First-principles data

C2H7O8P2Yb in P-1 / r²SCAN+rVV10 / absolute difference between majority- and minority-spin VBM energies: 0.01 eV / fully spin-polarised energy range at the bottom of the conduction band: 4.88 eV
copper(II) chloroaluminate in P2_1/c / r²SCAN+U+rVV10 / absolute difference between majority- and minority-spin VBM energies: 0.03 eV / fully spin-polarised energy range at the bottom of the conduction band: 4.28 eV
CaZrV2O7 in C2 / r²SCAN+U / absolute difference between majority- and minority-spin VBM energies: 2.40 eV / fully spin-polarised energy range at the bottom of the conduction band: 0.94 eV
Fe3O2F4 in Pm / r²SCAN+U / absolute difference between majority- and minority-spin VBM energies: 0.98 eV / fully spin-polarised energy range at the bottom of the conduction band: 0.31 eV
PbInCrF6 in P-31c / r²SCAN+U / absolute difference between majority- and minority-spin VBM energies: 0.19 eV / fully spin-polarised energy range at the bottom of the conduction band: 0.17 eV
(O2)SnF5 in C2 / r²SCAN+rVV10 / absolute difference between majority- and minority-spin VBM energies: 0.39 eV / fully spin-polarised energy range at the bottom of the conduction band: 0.66 eV
Tl2PbNpF8 in I-4m2 / r²SCAN+U / absolute difference between majority- and minority-spin VBM energies: 0.35 eV / fully spin-polarised energy range at the bottom of the conduction band: 0.98 eV
NH4Fe(HCO2)Cl2 in C2/c / r²SCAN+U+rVV10 / absolute difference between majority- and minority-spin VBM energies: 0.50 eV / fully spin-polarised energy range at the bottom of the conduction band: 0.70 eV
BaCu(SeO3)2 in P2_1/c / r²SCAN+U / absolute difference between majority- and minority-spin VBM energies: 0.33 eV / fully spin-polarised energy range at the bottom of the conduction band: 2.17 eV
K2CeYSe4 in P2/m / r²SCAN+rVV10 / absolute difference between majority- and minority-spin VBM energies: 1.51 eV / fully spin-polarised energy range at the bottom of the conduction band: 0.08 eV
NaSrPuCl6 in P-31c / r²SCAN+U / absolute difference between majority- and minority-spin VBM energies: 1.75 eV / fully spin-polarised energy range at the bottom of the conduction band: 1.67 eV
CuZn2Cl6 in C2/c / r²SCAN+U+rVV10 / absolute difference between majority- and minority-spin VBM energies: 0.07 eV / fully spin-polarised energy range at the bottom of the conduction band: 3.38 eV
Ce2Te4O11 in C2/c / r²SCAN+U / absolute difference between majority- and minority-spin VBM energies: 2.33 eV / fully spin-polarised energy range at the bottom of the conduction band: 0.06 eV
TaNb(PO4)3 in R3c / r2SCAN meta-GGA / absolute difference between majority- and minority-spin VBM energies: 3.78 eV / fully spin-polarised energy range at the bottom of the conduction band: 0.24 eV
Na4Ce2Br9 in P-3c1 / r²SCAN+U / absolute difference between majority- and minority-spin VBM energies: 3.79 eV / fully spin-polarised energy range at the bottom of the conduction band: 0.79 eV
C10H32CoN6O16S2 in P-1 / r²SCAN+U+rVV10 / absolute difference between majority- and minority-spin VBM energies: 0.58 eV / fully spin-polarised energy range at the bottom of the conduction band: 0.00 eV
Cs3Y3USe8 in R-3m / r²SCAN+rVV10 / absolute difference between majority- and minority-spin VBM energies: 1.08 eV / fully spin-polarised energy range at the bottom of the conduction band: 0.77 eV
K3GdNb2O8 in P-3m1 / r2SCAN meta-GGA / absolute difference between majority- and minority-spin VBM energies: 0.00 eV / fully spin-polarised energy range at the bottom of the conduction band: 0.22 eV
V2(PO4)3 in P-1 / r²SCAN+U / absolute difference between majority- and minority-spin VBM energies: 1.02 eV / fully spin-polarised energy range at the bottom of the conduction band: 0.09 eV
CaFeV(P2O7)2 in P1 / r²SCAN+U / absolute difference between majority- and minority-spin VBM energies: 1.73 eV / fully spin-polarised energy range at the bottom of the conduction band: 1.62 eV
NaYb2OsO6 in Pmn21 / r2SCAN meta-GGA / absolute difference between majority- and minority-spin VBM energies: 0.92 eV / fully spin-polarised energy range at the bottom of the conduction band: 0.70 eV
C8H14CuO12 in P2_1 / r²SCAN+rVV10 / absolute difference between majority- and minority-spin VBM energies: 0.30 eV / fully spin-polarised energy range at the bottom of the conduction band: 2.76 eV
KMnHP3O10 in P-1 / r²SCAN+U / absolute difference between majority- and minority-spin VBM energies: 0.87 eV / fully spin-polarised energy range at the bottom of the conduction band: 2.17 eV
BaCe2O4 in Pnma / r²SCAN+U / absolute difference between majority- and minority-spin VBM energies: 3.04 eV / fully spin-polarised energy range at the bottom of the conduction band: 0.14 eV